Relaxed structures from a DFT study of these cases:
- an O vacancy with added 2 F near the interface of amorphous HfO2 on amorphous InGaZnO4
- an O vacancy near the interface of amorphous HfO2 on amorphous InGaZnO4

They can include metastable forms and reference structures, such as a clean host or a free molecule. Learned potentials proposed many of the starting structures, and made any amorphous part.

A periodic cell (F2Ga20Hf40In20O159Zn20), relaxed in r2SCAN:
261
Lattice="11 0 0 0 11 0 0 0 26.3517" pbc="T T T"
O 7.949 1.146 0.053
Ga 0.813 4.856 0.094
O 6.081 8.404 0.091
In 1.671 9.281 0.282
F 1.59 6.58 0.43
O 5.199 0.1 0.474
O 4.311 5.76 0.454
O 3.473 8.368 0.654
Zn 5.244 2.038 0.993
In 9.716 2.144 0.994
O 10.331 5.722 0.983
O 10.857 8.177 1.182
O 7.621 9.825 1.49
Zn 6.938 7.466 1.575
O 7.132 5.404 1.682
In 4.871 9.574 1.828
In 1.906 1 1.94
O 0.767 10.285 1.907
Zn 7.267 0.655 2.023
O 0.627 2.615 2
In 9.623 9.661 1.992
O 3.692 2.069 2.225
F 1.744 5.08 2.236
In 3.564 6.61 2.203
Ga 8.905 5.516 2.347
Ga 0.443 6.803 2.316
O 6.579 2.428 2.412
O 8.656 7.445 2.451
O 9.237 0.809 2.697
O 9.178 3.661 2.663
O 5.322 7.727 2.782
Zn 6.133 4.218 2.904
O 3.22 10.357 2.906
O 1.877 7.735 2.974
Zn 3.033 3.57 3.11
O 5.888 10.837 3.399
O 4.444 4.892 3.468
O 10.449 5.92 3.648
Ga 1.59 9.556 3.592
In 0.131 3.816 3.684
Zn 4.25 0.84 3.761
Zn 8.116 2.466 3.882
O 10.325 9.299 4.002
O 1.246 0.579 4.147
O 7.639 5.959 4.543
In 10.211 0.415 4.642
In 9.104 7.596 4.574
O 1.971 3.923 4.675
In 5.763 7.193 4.75
O 3.62 6.846 4.939
Ga 6.854 10.379 4.865
O 6.736 3.268 5.064
O 7.27 8.644 5.051
O 10.207 2.659 5.172
O 8.169 0.691 5.256
O 3.74 1.7 5.397
O 1.997 9.353 5.444
In 3.594 4.856 5.599
Ga 7.227 4.809 5.914
In 2.014 0.619 6.113
Zn 5.411 2.159 6.087
Ga 2.98 7.996 6.182
O 5.966 0.086 6.34
O 5.6 5.622 6.321
O 9.901 7.523 6.517
O 10.957 10.755 6.539
O 4.743 8.459 6.728
Zn 0.373 8.804 6.785
Ga 10.642 3.071 6.916
Ga 7.731 0.99 7.102
O 8.302 4.908 7.413
O 0.051 4.773 7.467
O 1.816 7.429 7.468
Ga 4.871 10.134 7.479
O 0.999 1.945 7.611
O 3.255 4.498 7.614
Ga 9.737 6.099 7.618
O 6.451 2.251 7.721
Zn 5.553 6.965 7.747
O 3.123 10.688 7.699
O 9.193 2.186 7.755
O 8.446 10.618 8.104
Zn 1.711 5.606 8.151
In 10.394 0.419 8.464
O 7.197 7.267 8.699
In 7.801 3.465 8.932
O 0.574 9.545 8.855
O 5.73 10.404 9.057
Zn 2.016 2.29 9.171
Ga 4.194 4.529 9.286
O 4.507 6.436 9.276
In 7.552 9.19 9.269
Ga 2.359 9.986 9.263
Zn 5.499 1.388 9.447
O 10.244 6.682 9.354
O 3.931 2.669 9.559
O 6.091 4.469 10.026
O 3.631 8.897 10.003
O 2.394 5.391 10.139
Ga 10.883 8.343 10.09
O 2.148 0.467 10.281
O 7.175 1.954 10.281
O 10.091 0.954 10.43
O 9.009 3.972 10.598
In 6.325 6.587 10.568
Ga 3.145 7.138 10.554
O 9.258 9.047 10.619
Ga 9.623 5.693 10.799
O 1.344 2.753 10.959
O 1.383 7.899 11.081
O 6.475 8.763 11.097
Ga 4.91 9.838 11.098
O 5.061 0.663 11.317
In 8.304 0.635 11.361
Zn 0.652 0.61 11.569
In 3.389 1.829 11.575
O 8.173 6.433 11.636
Zn 6.755 3.331 11.706
Ga 1.702 4.403 11.665
O 10.992 5.206 11.92
O 4.539 6.74 11.893
O 3.498 3.904 12.153
In 9.853 3.217 12.447
In 8.566 8.439 12.564
O 0.273 9.941 12.558
O 4.212 9.403 12.774
O 7.92 2.156 12.886
Ga 4.464 5.216 12.894
Ga 1.048 8.317 12.966
O 8.05 10.493 13.025
O 10.769 1.548 13.202
O 6.19 4.522 13.152
O 2.631 0.997 13.319
O 2.004 6.677 13.444
O 10.38 7.477 13.367
Zn 5.501 8.236 13.472
O 1.175 3.908 13.595
Zn 7.759 5.784 13.724
O 7.201 7.614 13.855
O 9.38 4.588 13.99
Zn 10.27 10.705 13.951
Hf 0.213 5.714 14.132
Zn 3.271 10.306 14.147
Hf 1.427 2.11 14.461
Hf 7.414 0.958 14.616
O 4.254 5.504 14.722
O 1.841 8.844 14.733
O 5.647 2.248 15.056
Hf 2.983 7.123 15.264
O 4.702 8.205 15.313
Hf 5.671 4.225 15.395
O 8.963 10.868 15.38
O 0.669 0.308 15.507
O 8.424 2.348 15.708
O 7.342 5.194 15.689
O 6.081 10.818 15.709
O 2.877 2.607 15.836
O 1.64 5.645 15.826
O 0.086 2.789 15.924
O 10.188 6.005 15.915
O 3.338 10.721 16.048
Hf 9.189 4.251 16.202
Hf 4.516 1.25 16.507
Hf 9.998 1.147 16.558
Hf 1.31 9.731 16.708
Hf 5.844 9.024 16.758
O 7.52 8.029 16.914
O 2.4 7.844 17.132
O 10.804 8.253 17.119
O 5.372 4.274 17.328
Hf 0.596 6.406 17.441
Hf 1.763 3.344 17.47
O 10.886 4.332 17.651
O 10.49 10.596 17.808
O 5.092 7.393 17.898
O 5.846 1.462 18.012
O 8.31 4.604 17.972
Hf 6.751 6.096 18.13
Hf 9.04 8.74 18.126
O 9.331 1.98 18.276
O 3.466 2.269 18.251
O 2.257 10.256 18.345
O 2.118 5.134 18.546
O 5.104 9.912 18.501
O 7.962 10.39 18.529
O 1.027 1.97 18.648
Hf 3.549 8.492 18.999
Hf 5.206 3.207 19.133
O 8.117 7.173 19.188
Hf 9.834 3.777 19.306
O 10.593 6.126 19.316
Hf 9.684 0.418 19.617
Hf 6.312 0.248 19.714
Hf 2.56 0.834 19.674
O 5.86 5.276 19.694
O 1.668 7.767 19.683
O 9.985 8.912 19.967
O 6.845 2.494 20.121
O 4.561 1.266 20.358
Hf 1.391 5.756 20.36
O 0.525 0.155 20.6
O 8.665 4.78 20.573
O 4.271 7.589 20.639
O 2.996 9.918 20.614
O 9.728 2.183 20.716
O 0.433 4.031 20.725
O 4.175 3.821 20.779
O 8.109 0.177 20.882
Hf 9.262 6.714 20.907
Hf 0.806 9.117 21.032
O 2.275 1.993 21.374
O 5.98 9.938 21.415
Hf 4.687 5.723 21.575
Hf 7.491 3.539 21.691
O 0.169 7.016 21.76
O 7.897 7.851 21.842
Hf 0.386 2.228 21.867
O 2.556 5.928 21.968
Hf 4.198 9.23 22.247
Hf 4.123 2.326 22.317
O 6.53 5.221 22.286
Hf 7.894 9.798 22.361
O 2.091 8.669 22.604
O 10.076 9.568 22.554
O 4.028 0.237 22.845
O 6.165 2.425 22.861
O 8.983 5.738 22.884
O 8.759 2.872 23.128
O 5.107 7.389 23.056
O 4.168 4.28 23.188
Hf 1.538 6.95 23.435
O 0.633 0.842 23.459
O 0.429 3.404 23.505
Hf 7.213 6.775 23.559
O 8.51 0.18 23.952
O 7.175 8.834 24.063
Hf 9.67 4.396 24.226
O 3.264 2.136 24.325
Hf 10.386 10.451 24.348
Hf 7.366 1.996 24.534
O 3.99 9.274 24.476
O 6.11 0.37 24.591
O 3.006 6.34 24.604
O 0.145 5.92 24.726
Hf 4.11 0.244 24.882
O 5.854 5.858 24.899
O 0.597 8.626 24.874
Hf 1.202 2.091 25.028
Hf 4.028 4.374 25.148
O 8.437 6.508 25.268
Hf 4.56 7.452 25.334
O 8.155 3.724 25.391
O 5.553 3.113 25.771
Hf 10.1 7.381 25.835
O 9.244 9.307 25.76
Hf 7.259 10.056 25.765
O 10.801 0.831 25.906
O 10.694 3.426 25.901
O 2.226 3.804 25.949
O 2.373 0.368 26.12
Zn 6.827 4.827 26.236

A periodic cell (F2Ga20Hf40In20O159Zn20, charge +1, net moment 1 μB), relaxed in r2SCAN:
261
Lattice="11 0 0 0 11 0 0 0 26.3517" pbc="T T T"
O 6.031 8.397 0.125
In 1.557 9.604 0.068
O 5.383 0.061 0.483
O 3.277 8.52 0.527
Ga 0.82 4.224 0.67
F 4.799 4.156 0.767
O 4.11 6.466 0.765
Zn 5.205 2.041 0.913
O 10.723 5.708 0.914
In 8.953 2.51 0.98
O 0.032 8.212 1.071
O 7.768 9.73 1.482
Zn 7.036 7.697 1.698
In 4.732 9.569 1.731
O 7.123 5.557 1.798
Zn 7.161 0.516 1.937
In 9.786 9.819 1.853
O 0.839 10.42 1.921
In 2.002 1.114 1.993
O 6.873 2.522 2.063
F 1.951 5.448 2.075
O 1.083 3.058 2.156
O 3.843 2.073 2.346
Ga 0.445 6.873 2.312
O 8.822 7.485 2.497
O 9.212 0.982 2.647
Zn 5.99 4.176 2.612
O 9.234 3.81 2.772
Ga 8.712 5.622 2.821
In 3.597 6.744 2.763
O 5.409 7.922 2.931
O 3.255 10.391 2.967
Zn 3 3.628 3.064
O 1.812 7.829 3.11
O 5.958 10.928 3.407
O 4.494 4.863 3.541
Ga 1.576 9.649 3.608
O 10.536 6.019 3.724
Zn 8.109 2.437 3.849
Zn 4.289 0.831 3.853
In 0.159 3.975 3.873
O 10.423 9.465 3.933
O 1.298 0.728 4.147
In 10.261 0.54 4.627
O 7.847 6.012 4.565
In 9.291 7.794 4.617
O 2.045 4.134 4.679
In 5.918 7.339 4.868
Ga 6.935 10.461 4.856
O 6.776 3.275 5.022
O 3.718 6.883 4.95
O 7.436 8.748 5.091
O 10.268 2.723 5.243
O 8.237 0.76 5.27
O 3.766 1.772 5.446
O 2.061 9.442 5.458
In 3.746 4.836 5.621
Ga 7.325 4.796 5.872
In 2.055 0.669 6.145
Zn 5.458 2.184 6.112
Ga 3.043 8.068 6.167
O 6.011 0.128 6.324
O 5.742 5.703 6.276
O 0.007 10.814 6.526
O 9.997 7.598 6.558
O 4.84 8.482 6.693
Zn 0.471 8.869 6.853
Ga 10.688 3.116 6.998
Ga 7.795 1.03 7.126
O 8.384 4.919 7.381
O 0.126 4.832 7.465
O 1.919 7.469 7.459
Ga 4.938 10.165 7.474
O 1.053 1.982 7.643
O 3.375 4.546 7.618
Ga 9.793 6.144 7.626
O 6.514 2.293 7.718
O 3.184 10.691 7.701
O 9.244 2.214 7.797
Zn 5.609 6.974 7.78
Zn 1.802 5.639 8.136
O 8.505 10.629 8.084
In 10.443 0.438 8.476
O 7.265 7.278 8.698
In 7.839 3.506 8.949
O 0.635 9.567 8.858
O 5.801 10.433 9.041
Zn 2.065 2.298 9.207
Ga 4.251 4.543 9.324
O 4.566 6.459 9.289
In 7.609 9.208 9.267
Ga 2.426 10.003 9.276
O 10.296 6.718 9.357
Zn 5.545 1.404 9.462
O 3.981 2.68 9.568
O 6.14 4.489 10.035
O 3.697 8.913 10.004
O 2.453 5.404 10.128
Ga 10.931 8.373 10.107
O 2.195 0.478 10.292
O 7.225 1.97 10.28
O 10.139 0.957 10.438
O 9.09 3.99 10.569
In 6.376 6.611 10.586
Ga 3.194 7.158 10.563
O 9.302 9.07 10.62
Ga 9.679 5.714 10.795
O 1.377 2.763 10.971
O 1.439 7.921 11.082
O 6.524 8.781 11.087
Ga 4.96 9.847 11.124
O 5.109 0.674 11.322
In 8.35 0.644 11.369
Zn 0.697 0.592 11.584
In 3.432 1.834 11.597
O 8.223 6.443 11.628
Zn 6.775 3.313 11.724
Ga 1.742 4.417 11.662
O 0.044 5.229 11.912
O 4.577 6.756 11.897
O 3.538 3.916 12.137
In 9.901 3.216 12.422
In 8.607 8.446 12.568
O 0.288 9.926 12.558
O 4.254 9.41 12.784
O 7.956 2.158 12.886
Ga 4.491 5.231 12.891
Ga 1.077 8.308 12.973
O 8.085 10.493 13.027
O 6.212 4.526 13.139
O 10.786 1.533 13.187
O 2.643 0.972 13.307
O 2.032 6.663 13.444
O 10.409 7.47 13.364
Zn 5.53 8.238 13.495
O 1.196 3.895 13.576
Zn 7.789 5.781 13.709
O 7.23 7.608 13.836
O 9.405 4.58 13.964
Zn 10.286 10.701 13.954
Hf 0.234 5.7 14.127
Zn 3.291 10.291 14.157
Hf 1.435 2.096 14.444
Hf 7.436 0.947 14.618
O 4.271 5.493 14.717
O 1.859 8.828 14.731
O 5.665 2.235 15.029
Hf 2.993 7.095 15.27
O 4.701 8.195 15.31
Hf 5.689 4.209 15.371
O 8.986 10.868 15.391
O 0.679 0.292 15.511
O 8.44 2.338 15.715
O 7.352 5.188 15.658
O 6.094 10.807 15.698
O 2.89 2.606 15.8
O 1.644 5.612 15.825
O 0.098 2.783 15.889
O 10.195 5.996 15.899
O 3.357 10.704 16.055
Hf 9.188 4.248 16.178
Hf 4.512 1.251 16.479
Hf 10.021 1.149 16.575
Hf 1.284 9.692 16.688
Hf 5.818 9.032 16.762
O 7.484 8.018 16.893
O 2.384 7.814 17.123
O 10.792 8.233 17.095
O 5.378 4.267 17.304
Hf 1.75 3.331 17.428
Hf 0.589 6.383 17.44
O 10.86 4.298 17.632
O 10.435 10.566 17.818
O 8.287 4.601 17.945
O 5.06 7.386 17.893
O 5.828 1.443 17.996
Hf 6.721 6.092 18.11
Hf 9.018 8.732 18.086
O 3.446 2.258 18.217
O 9.307 1.972 18.288
O 2.222 10.197 18.331
O 1.001 1.897 18.535
O 2.089 5.103 18.53
O 5.069 9.897 18.514
O 7.918 10.37 18.525
Hf 3.515 8.464 18.994
Hf 5.188 3.202 19.098
O 8.085 7.162 19.158
Hf 9.778 3.792 19.287
O 10.559 6.066 19.293
Hf 9.604 0.415 19.613
Hf 2.499 0.807 19.61
Hf 6.262 0.229 19.696
O 5.821 5.276 19.678
O 1.638 7.708 19.66
O 9.954 8.782 19.924
O 6.82 2.496 20.093
O 4.51 1.248 20.314
Hf 1.363 5.709 20.358
O 8.602 4.795 20.547
O 0.437 0.122 20.555
O 4.237 7.575 20.646
O 2.932 9.903 20.61
O 4.088 3.825 20.7
O 0.391 3.985 20.698
O 9.614 2.196 20.757
O 8.052 0.105 20.888
Hf 9.234 6.714 20.865
Hf 0.754 9.069 21.003
O 2.192 1.957 21.296
O 5.911 9.883 21.411
Hf 4.638 5.7 21.518
Hf 7.494 3.505 21.692
O 0.142 6.914 21.739
Hf 0.314 2.212 21.85
O 7.802 7.731 21.85
O 2.541 5.866 21.965
Hf 4.05 2.301 22.197
O 6.435 5.141 22.297
Hf 4.104 9.226 22.259
Hf 7.757 9.709 22.338
O 10.069 9.383 22.428
O 2.05 8.601 22.576
O 6.113 2.316 22.723
O 3.998 0.252 22.806
O 8.863 5.572 22.919
O 4.138 4.209 23.138
O 5.029 7.335 23.104
O 8.618 2.85 23.253
O 0.496 0.782 23.369
Hf 1.494 6.865 23.443
Hf 7.136 6.658 23.55
O 0.279 3.324 23.556
O 8.517 0.037 23.853
O 3.035 2.121 24.117
O 7.169 8.657 24.075
Hf 10.341 10.263 24.195
Hf 9.621 4.347 24.312
O 6.169 0.091 24.4
Hf 7.205 1.867 24.463
O 3.954 9.365 24.47
O 0.032 5.903 24.56
O 2.953 6.237 24.713
Hf 4.212 0.425 24.818
O 0.602 8.46 24.793
Hf 1.151 1.912 24.987
O 5.676 5.74 25.047
Hf 3.967 4.242 25.053
O 5.307 2.442 25.326
O 8.425 6.318 25.322
Hf 4.457 7.537 25.311
O 8.046 3.598 25.619
O 9.241 9.138 25.677
Hf 7.288 9.929 25.717
O 0.145 0.265 25.817
Hf 10.164 7.253 25.818
O 2.173 3.691 25.924
O 10.608 3.077 26.08
O 2.603 0.61 26.225
O 7.939 0.957 26.26
Zn 7.037 5.149 26.283

A periodic cell (F2Ga20Hf40In20O159Zn20, charge +2), relaxed in r2SCAN:
261
Lattice="11 0 0 0 11 0 0 0 26.3517" pbc="T T T"
O 6.005 8.358 0.129
In 1.562 9.549 0.077
O 5.358 0.005 0.473
O 4.019 6.156 0.515
O 3.288 8.538 0.559
Ga 0.849 4.119 0.688
F 5.015 4.003 0.769
Zn 5.238 1.966 0.935
O 10.765 5.624 0.877
In 8.942 2.439 1.028
O 0.061 8.142 1.059
O 7.754 9.664 1.498
Zn 7.068 7.634 1.661
O 7.129 5.491 1.829
In 4.747 9.552 1.781
In 9.792 9.727 1.844
O 0.844 10.354 1.936
Zn 7.215 0.449 2.011
In 2.01 1.054 2.033
O 6.899 2.426 2.141
F 1.948 5.336 2.094
O 1.086 2.982 2.176
Ga 0.47 6.796 2.294
O 3.866 2.015 2.368
In 3.642 6.647 2.526
O 8.849 7.429 2.467
O 9.236 0.886 2.642
Zn 6.039 4.092 2.699
O 9.248 3.752 2.78
Ga 8.727 5.567 2.824
O 5.411 7.818 2.838
O 1.869 7.74 3.043
O 3.253 10.347 3.005
Zn 3.023 3.533 3.141
O 5.945 10.835 3.416
O 4.492 4.829 3.51
Ga 1.589 9.541 3.581
O 10.549 5.964 3.707
Zn 4.301 0.781 3.881
Zn 8.157 2.417 3.925
In 0.175 3.921 3.88
O 10.439 9.389 3.929
O 1.288 0.738 4.15
In 10.267 0.471 4.609
O 7.861 5.974 4.557
In 9.285 7.741 4.61
O 2.046 4.063 4.723
In 5.883 7.299 4.808
O 3.724 6.882 4.875
Ga 6.931 10.413 4.88
O 6.765 3.268 5.034
O 7.416 8.691 5.056
O 10.221 2.695 5.236
O 8.234 0.724 5.262
O 2.035 9.402 5.434
O 3.772 1.73 5.454
In 3.731 4.877 5.604
Ga 7.318 4.793 5.884
In 2.042 0.646 6.129
Zn 5.444 2.183 6.128
Ga 3.043 8.034 6.121
O 6.021 0.104 6.342
O 5.736 5.704 6.264
O 10.997 10.785 6.517
O 9.989 7.573 6.552
O 4.825 8.473 6.677
Zn 0.471 8.839 6.833
Ga 10.674 3.092 6.986
Ga 7.787 1.012 7.122
O 8.372 4.91 7.395
O 1.921 7.439 7.422
O 0.115 4.805 7.465
Ga 4.92 10.144 7.476
O 1.037 1.958 7.635
O 3.385 4.55 7.608
Ga 9.792 6.125 7.624
O 6.504 2.273 7.732
O 3.17 10.682 7.689
O 9.229 2.198 7.793
Zn 5.602 6.98 7.765
Zn 1.797 5.621 8.117
O 8.499 10.615 8.081
In 10.439 0.421 8.465
O 7.258 7.281 8.694
O 0.628 9.551 8.843
In 7.847 3.492 8.954
O 5.782 10.421 9.053
Zn 2.07 2.29 9.182
Ga 4.255 4.543 9.316
O 4.578 6.454 9.297
In 7.619 9.202 9.271
Ga 2.41 10 9.264
Zn 5.556 1.416 9.447
O 10.295 6.711 9.352
O 3.984 2.678 9.547
O 6.147 4.482 10.042
O 3.691 8.907 9.973
O 2.443 5.422 10.118
Ga 10.931 8.365 10.098
O 2.2 0.475 10.286
O 7.228 1.963 10.296
O 10.139 0.962 10.425
O 9.076 3.992 10.588
In 6.388 6.607 10.574
Ga 3.191 7.164 10.55
O 9.31 9.076 10.625
Ga 9.677 5.717 10.793
O 1.404 2.767 10.958
Ga 4.968 9.865 11.048
O 1.44 7.943 11.083
O 6.526 8.789 11.094
O 5.113 0.69 11.297
In 8.367 0.652 11.386
Zn 0.696 0.623 11.568
In 3.435 1.849 11.578
Ga 1.748 4.427 11.646
O 8.23 6.459 11.628
Zn 6.784 3.333 11.727
O 0.041 5.233 11.913
O 4.584 6.79 11.908
O 3.567 3.943 12.092
In 9.892 3.248 12.447
In 8.629 8.47 12.58
O 0.302 9.976 12.575
O 4.27 9.477 12.74
O 7.972 2.185 12.9
Ga 4.5 5.246 12.884
Ga 1.084 8.356 12.971
O 8.152 10.525 13.07
O 10.83 1.586 13.189
O 6.223 4.551 13.151
O 2.711 1.018 13.33
O 10.424 7.5 13.365
Zn 5.521 8.24 13.39
O 2.032 6.718 13.452
O 1.255 3.951 13.563
Zn 7.793 5.812 13.698
O 7.216 7.633 13.809
O 9.409 4.623 13.982
Zn 10.314 10.761 13.975
Hf 0.246 5.729 14.122
Zn 3.333 10.328 14.161
Hf 1.486 2.153 14.433
Hf 7.502 1.012 14.656
O 4.262 5.524 14.707
O 1.888 8.893 14.728
O 5.719 2.306 15.066
O 4.704 8.239 15.217
Hf 2.999 7.132 15.255
Hf 5.693 4.272 15.382
O 9.056 10.951 15.445
O 0.743 0.363 15.527
O 8.504 2.412 15.742
O 7.344 5.276 15.682
O 6.139 10.905 15.714
O 2.941 2.657 15.812
O 1.652 5.644 15.826
O 0.171 2.868 15.873
O 10.207 6.052 15.901
O 3.472 10.726 16.075
Hf 9.179 4.33 16.206
Hf 4.547 1.335 16.504
Hf 10.105 1.251 16.623
Hf 5.755 9.129 16.688
Hf 1.3 9.744 16.672
O 7.475 8.245 16.751
O 10.81 8.306 17.039
O 2.394 7.863 17.112
O 5.394 4.326 17.325
Hf 1.76 3.388 17.417
Hf 0.595 6.445 17.421
O 10.831 4.312 17.661
O 5.041 7.461 17.834
O 10.439 10.626 17.831
Hf 9.002 8.883 17.939
O 5.855 1.517 18.047
O 8.255 4.669 17.97
Hf 6.645 6.135 18.078
O 9.312 2.028 18.323
O 3.468 2.335 18.251
O 2.244 10.235 18.323
O 1.031 1.87 18.427
O 2.08 5.161 18.525
O 5.082 9.946 18.536
O 7.926 10.486 18.532
O 8.05 7.298 19.002
Hf 3.487 8.527 18.97
Hf 5.225 3.285 19.168
O 10.554 6.123 19.228
Hf 9.703 3.861 19.322
Hf 9.553 0.471 19.639
Hf 2.515 0.874 19.595
O 1.625 7.757 19.647
Hf 6.241 0.256 19.697
O 5.748 5.407 19.66
O 9.937 8.844 19.844
O 6.878 2.713 20.151
O 4.556 1.325 20.336
Hf 1.311 5.726 20.342
O 0.411 0.185 20.552
O 8.622 4.962 20.609
O 4.213 7.652 20.643
O 2.903 9.957 20.612
O 0.387 3.986 20.664
Hf 9.216 6.932 20.655
O 9.586 2.25 20.797
O 4.106 3.885 20.782
O 7.997 0.111 20.922
Hf 0.748 9.129 20.961
O 2.213 1.984 21.288
Hf 4.579 5.788 21.519
O 5.853 9.892 21.456
O 0.071 6.927 21.691
Hf 0.321 2.196 21.848
Hf 7.574 3.626 21.842
O 2.502 5.89 21.943
O 7.804 7.686 21.874
Hf 4.079 2.376 22.254
O 6.312 5.177 22.295
Hf 4.045 9.189 22.26
O 10.012 9.372 22.376
Hf 7.734 9.687 22.384
O 1.981 8.624 22.545
O 4.127 0.271 22.77
O 6.139 2.395 22.766
O 8.604 5.238 23.118
O 4.944 7.369 23.107
O 8.669 2.684 23.336
O 0.428 0.73 23.354
O 4.018 4.148 23.351
Hf 1.4 6.872 23.408
O 0.32 3.26 23.579
Hf 7.107 6.603 23.59
O 8.503 10.942 23.907
O 2.939 1.803 23.989
O 7.152 8.611 24.088
Hf 10.338 10.18 24.182
O 6.167 0.02 24.384
Hf 9.648 4.173 24.405
Hf 7.173 1.812 24.495
O 10.945 5.861 24.485
O 3.837 9.383 24.467
O 2.89 6.302 24.669
O 0.57 8.404 24.766
Hf 4.227 0.398 24.897
Hf 1.139 1.797 24.993
O 5.719 5.792 25.024
O 5.241 2.322 25.321
Hf 3.948 4.504 25.276
Hf 4.425 7.581 25.342
O 8.379 6.369 25.408
O 8.029 3.532 25.692
O 9.25 9.098 25.715
Hf 7.303 9.881 25.731
O 0.166 0.155 25.803
Hf 10.15 7.185 25.826
O 2.213 3.606 25.917
O 10.619 2.967 26.111
O 2.592 0.618 26.271
O 7.918 0.894 26.291
Zn 7.049 5.12 26.303
